DFT results

Within DFT (LDA), TaWSe4 in P-6m2 (-2% uniaxial strain parallel to [11-20]) is found to have a calculated band gap of 0.00 eV.
Within DFT (r2SCAN), a two-dimensional (2D) nanosheet of InGaSe2 (uniaxially strained by +3.2% along a shortest lattice vector) is found to have a calculated band gap of 1.77 eV.